Calculated properties

DFT (r2SCAN) gives TaMoPt8 (Cmmm) (remark: doubtful: the average over energy may be far from the value at the Fermi level itself, and can even change the other way) a N(E) within ~0.2 eV of EF of 1.030 states/eV per atom.